Computed values

At the DFT-PBEsol level, the band of the Si-O stretch of OH bonded to Si (one mode per cell) at the reacting site after the step O-H* + SiMe3Cl → O-SiMe2Cl* + CH4 on a-SiO₂ (4.1 OH/nm²) (in-plane cell area of 1.5 nm²) (remark: one small patch, and a learned potential made the glass; the product may have lower forms) shows a ⟨d⟩ of the stretching bonds of 1.638 angstrom.

According to rev-vdW-DF2, the band of the Sn-H stretch of SnH bonded to three Si (one mode per cell) at the reacting site after the step GeH4(g) → GeH3* + H* (at the two atoms of one dimer (bare Si and bare Sn)) on clean 2×1-reconstructed Si(001) surface (in-plane cell area of 2.4 nm²) (remark: the product may have lower forms) has a ⟨d⟩ of the stretching bonds of 1.731 angstrom.

At the rev-vdW-DF2 level, the band of the antisymmetric N-H stretch of NH2 bonded to Hf (the lower in wavenumber of 2 such; one mode per cell) at the reacting site before the step N-HfCl(NH2)2* + NH3 → N-Hf(NH2)3* + HCl (earlier: HfCl4 binds at N-H and loses Cl as HCl, then NH3 replaces the grafted group's Cl with NH2, releasing HCl (twice)) on β-Si3N4(0001) with 6.0 NH2 and 6.0 NH per nm² (1.5 nm² cell) shows a ⟨d⟩ of the stretching bonds of 1.028 angstrom.

At the rev-vdW-DF2 level, the band of the C-C stretch of CH bonded to two C and Ru (mixed with the bend of CH bonded to two C and two Ru; bend of CH bonded to two C and Ru; the 2nd highest in wavenumber of 3 such; one mode per cell) at the reacting site after the step RuCp2 → C10H9Ru* + H* (RuCp2 dissociates at a C-H bond of a ring) on Ru(0001) with hcp-site O at one-quarter-monolayer coverage in a (2×2) arrangement (in-plane cell area of 1.0 nm²) (remark: the product may have lower forms) shows a ⟨d⟩ of the stretching bonds of 1.436 angstrom.